Pb3ZrHfTiO9 (space group Pm); rSCAN (remark: doubtful: it includes the strain energy of another functional's geometry); enthalpy of mixing ΔH_mix from the Pm end members Pb3ZrTi2O9 and Pb3ZrHf2O9 1.812 meV per atom